Calculated properties

hybrid DFT (HSE06) gives intermetallic BaMn2Bi2 in P-3m1 a calculated band gap of 0.8 eV.
AMSET without the carriers' screening of phonons (r2SCAN's bands fitted to HSE06's, with spin-orbit coupling) gives SnP2Se6 in R3 a hole mobility at 900 K (AMSET) of 2 cm²/(V s), an AMSET power factor S²σ at optimal hole doping at 900 K of 6.3 μW/(cm K²), a Seebeck coefficient calculated with AMSET at 900 K and a hole concentration of 10¹⁹ cm⁻³ of 549 μV/K, a figure of merit zT at 900 K and optimal hole doping, using an assumed value of κ_l of 0.49, a μ_h (AMSET, 900 K, second-best axis) of 4 cm²/(V s) and a hole POP scattering rate at 900 K (undoped crystal) of 352.0 per ps.
r2SCAN+rVV10 predicts that TbMoO4Cl in C2/m has a volume of 17 Å³ per atom.
r2SCAN, from the optical spectrum predicts that MnB4 in Pnnm has a ħω_p (Drude) of 2.49 eV.
DFT (r2SCAN) gives V5Ge (vanadium germanide) in Cmmm a principal plasma energy ratio ħω_p,mid/ħω_p,max of 0.81, a solar absorptivity of a planar surface of 40 %, a visible light transmittance of a film 10 nm thick of 21 %, a plasmonic FOM (−Re ε/Im ε) at 633 nm of 0.00, a reflectance R at λ = 633 nm of 54 % and a difference in reflectivity between polarization directions at a wavelength of 633 nm of 4 points.
r2SCAN+rVV10 predicts that In3Se2S2 in C2/m has a density of 5.72 g/cm3, a formation energy with respect to competing phases of 32 meV per atom, an E_coh of 3.47 eV/atom and a total DOS at the Fermi energy of 0.17 per eV per atom.
HSE06+D3 predicts that NaSnN in P63mc has a calculated minimum direct energy gap of 2.49 eV, a bandgap calculated with spin–orbit coupling (SOC) of 1.98 eV, a density of 5.25 g/cm3 and a formation energy with respect to competing phases of 17 meV per atom.
DFT (r2SCAN) predicts that distrontium silicate (Sr2SiO4) in Imma has a total magnetic moment per atom of 0.0 μB/atom.
anisotropic Eliashberg theory in r2SCAN gives intermetallic Lu3Pt4 in R-3 an anisotropic Eliashberg T_c (r2SCAN) of 0.0 K.
r2SCAN, intrinsic part, bands filled at 300 K predicts that intermetallic CaAuGa in Pnma has a r2SCAN spin Hall conductivity with spin polarization parallel to the spin current of 237 ħ/e S/cm and an intrinsic spin Hall conductivity calculated with r²SCAN of 265 ħ/e S/cm.
AMSET without the carriers' screening of phonons (r2SCAN's bands fitted to HSE06's, with spin-orbit coupling) gives tripotassium arsenide (K3As) in P63/mmc an n-type carrier mobility at 600 K computed with AMSET of 49 cm²/(V s), a peak n-type thermoelectric power factor S²σ at 600 K from AMSET of 2.6 μW/(cm K²), an AMSET thermopower at n = 10¹⁹ cm⁻³ and T = 600 K of -186 μV/K, a ZT at optimal n-type doping (T = 600 K, assumed κ_L) of 0.14, an AMSET-calculated n-type mobility at 600 K along the axis with the second-highest mobility of 44 cm²/(V s) and an intrinsic electron–polar-phonon scattering rate at 600 K of 178.2 per ps.
DFT (r2SCAN) gives V5SiB2 in I4/mcm a current spin polarization P (majority minus minority) of 0.00 %, a minimum plasma frequency over all directions of 2.94 eV, a maximum plasma frequency over all directions of 3.23 eV, a ρ × λ of 17.1 10⁻¹⁶ Ω m², a resistivity × electron MFP, best axis of 15.8 10⁻¹⁶ Ω m² and a ρλ along the worst axis of 17.8 10⁻¹⁶ Ω m².